Computed values

We ran r²SCAN+rVV10 on a neutral Se vacancy (V$_{\mathrm{Se}}$) (site 4 of 6) in MoWTaSe$_6$ (Cm) (27-atom cell, from the pure elements) and found that its ΔE$_f$ is 3.2 eV.
When neutral Zr on the Ir site (Zr$_{\mathrm{Ir}}$) in GaIrZr$_4$ (I422) (24-atom cell, from the pure elements) is calculated with PET-OMAD-S (machine-learned potential), the ΔE$_f$ is 2.2 eV.
We ran HSE on a (100) slab of strontium selenite (SrSeO$_3$) (P2$_1$/m) (4.2 Å film) and found that its computed E$_{gap}$ is 5.4 eV.
When As incorporated on the O sublattice (As$_{\mathrm{O}}$) (6-fold site) in Nb$_2$SrBa$_3$O$_9$ (P$\bar{3}$m1) (1 in 18) is calculated with GGA-PBEsol (remark: doubtful), the M$_{tot}$ per cell is 0.125 μB and the maximum site-projected spin moment is 0.054 μB.